Computed values

BeCN2 in I-42d (-0.75% biaxial strain in the (001) plane) was studied in HSE06, where its relative change in the (001) interplanar spacing equals 0.379 %.
Within r2SCAN, MnPb3Ru4 in I4/mmm ((001) plane strained biaxially by +0.8%) is found to have a relative change in the (001) interplanar spacing of -0.678 %.
Within PBEsol, Co2GaIr2Mn2Si in P-4m2 ((001) plane strained biaxially by +0.75%) is found to have a relative change in the (001) interplanar spacing of -1.028 %.
InIr4TlU4 in P4/m ((001) plane strained biaxially by +0.75%) was studied in PBEsol, where its relative change in the (001) interplanar spacing equals -0.972 %.
Within r2SCAN, Ca3N6W2 in I4/mmm ((001) plane strained biaxially by +1%) is found to have a relative change in the (001) interplanar spacing of -0.707 %.
Within r2SCAN, ordered Hf0.5Ti2.5Sn2 in P4/m ((001) plane strained biaxially by +1.5%) is found to have a relative change in the (001) interplanar spacing of -1.438 %.
CoPtNi2Si4 in I4mm (+1.2% biaxial strain in the (001) plane) was studied in r2SCAN, where its relative change in the (001) interplanar spacing equals -1.245 %.
Sr3Cu2Fe2O5S2 in I4/mmm (+1% biaxial strain in the (001) plane) was studied in r2SCAN, where its relative change in the (001) interplanar spacing equals -0.965 %.
Within r2SCAN, Au5Zn3 in P4/mmm ((001) plane strained biaxially by +1%) is found to have a relative change in the (001) interplanar spacing of -1.373 %.
LaTeSe2O in P4/nmm (+2.25% biaxial strain in the (001) plane) was studied in r2SCAN, where its relative change in the (001) interplanar spacing equals -1.382 %.
Within r2SCAN, mixed-valence perovskite AuBr3Cs ((001) plane strained biaxially by -0.8%) is found to have a relative change in the (001) interplanar spacing of 0.240 %.
Ag2Si2Sr in I4/mmm ((001) plane strained biaxially by -1%) was studied in r2SCAN, where its relative change in the (001) interplanar spacing equals 0.824 %.